Simulation summary

Formula	Symmetry	System	Functional	Mean surface energy [J/m²]	Mean tensile surface stress averaged over directions [N/m]
austenitic Ni$_{2}$MnGa	-	(111) facet, terminated by Mn over Ni and, on the other side, terminated by Ni over Ga	r2SCAN meta-GGA	1.93	2.3
BaFe$_{2}$(PO$_{4}$)$_{2}$	P1	(001) facet, terminated by Fe over O and, on the other side, terminated by Fe over 3 O	r²SCAN+U	0.82	-1.3